formula  case  functional  remark  ΔH(298 K) relative to separated reactants [kJ/mol]
reactant complex of the gas-phase oxidative addition Rh(MeCp) + PH3 → RhH(MeCp)(PH2)  triplet multiplicity  PW6B95-D3(BJ)//ωB97X-D3(BJ)  not checked against measurements  -147.5